We ran PBEsol on Sr₂Cu in I4/mcm (remark: without LO-TO splitting) and found that its top optical phonon is 128 cm-1.
When HfRhPdAg in Pmmm is calculated with HSE12, the lowest optical phonon at the zone centre (negative if imaginary) is 99.57 cm⁻¹.
We ran GW (G0W0 from HSE06) on TaRhSn in F-43m and found that its calculated smallest direct gap is 2.016 eV.
We ran PBEsol on BaAu₂Ga in R3̄m and found that its volume is 25 Å³/atom.